Q: What does DD-RSH-CAM give for the Ga_B defect in c-BAs?
A: The r_min(Ga–As), charge state q = 0 is 2.28 Å and the Ga off-site displacement, q = 0 is 0.02 Å.